Calculated properties

LaLiZn2Al (Imm2), on the lattice of LaPdZn2Al by AM05 -> electronic DOS in a window of about ±0.2 eV centered on the Fermi energy 0.880 states/eV per atom